crystal & symmetry & case & method & remark & result \\
\hline
m-hafnium dioxide & - & indium–tin defect pair (In_Hf–Sn_Hf), charge 0, spin 1/2, about C1 symmetry, nucleus: O with 2 Hf at 2.14 to 2.22 Å and 1 In at 2.22 Å, with the most spin & HSE06 hybrid DFT & a lower, rearranged state exists & a_iso(¹⁷O) -46.2 MHz; anisotropic ¹⁷O hyperfine coupling constant b (A∥ = a + 2b) -124 MHz; oxygen-17 quadrupole coupling constant (QCC) -14.2 MHz; EFG asymmetry parameter η 0.16; ∫(ρ↑ − ρ↓) dV over the atom's Voronoi cell 0.837 electrons; local s-channel spin population (PAW-sphere projection) 0.012 electrons \\
quartz (silicon dioxide) & P3221, no. 154 & boron–lithium defect pair (B_Si–Li_i), charge +1, spin 1/2, about C1 symmetry, nucleus: Si with 4 O at 1.59 to 1.67 Å, 1.67 Å from the atom with the most spin & r²SCAN on HSE06 geometries & - & ∫(ρ↑ − ρ↓) dV over the atom's Voronoi cell -0.013 electrons \\